Computed values

With an independent-particle absorption spectrum (r2SCAN, shifted to HSE06's gap), we obtain for RbKWO₄ (rubidium potassium tungsten oxide) in C2/m (gap: HSE06, wavelength: 589, thickness: 500) a computed blueshift of the optical absorption onset from the electronic band gap of 0.48 eV, a real part of the complex refractive index at 589 nm of 1.73 and a 589 nm birefringence of 0.015.

Calculations on Na₃AuTe₂ (sodium gold telluride) in R3̄c (gap: own, wavelength: 589, thickness: 500) with r2SCAN+rVV10 yield a computed blueshift of the optical absorption onset from the electronic band gap of 0.35 eV, a computed Kane energy at the minimum direct band gap of 0.00 eV, a spread in the absorption edge across light polarizations of 0.32 eV, an α at λ = 589 nm of 0.00 per μm, a photovoltaic efficiency limit for an absorber thickness of 500 nm of 7.3 % and a real part of the complex refractive index at 589 nm of 2.71.